compound	space group	method	DOS within ~0.4 eV of EF [states/eV per atom]
BaIrO5	P-1, No. 2	r²SCAN	0.574